Calculated properties

At the r²SCAN+rVV10 level, an O atom (bonded to 2 O) of intact adsorbed O3 on pristine anatase TiO₂(101) (coverage 0.86 × 10¹⁴ cm⁻²) shows a lower end of the O–O bond-length range of 1.23 Å, a largest bonded O–O distance of 1.29 Å and a vertical position with respect to the top non-H surface atom prior to adsorption of 1.5 Å.